DFT results

* La₂MnSbO₇ (Imma): r2SCAN+U atomic volume 13.5 Å³ per atom
* ThInH (Cmcm): DFT (r2SCAN) atomic volume 19.9 Å³ per atom
* FeNi₅Pt₆ (Cmmm): DFT (r2SCAN) atomic volume 13.2 Å³ per atom
* Hf₂GaC (R-3m): DFT (r2SCAN) atomic volume 16.1 Å³ per atom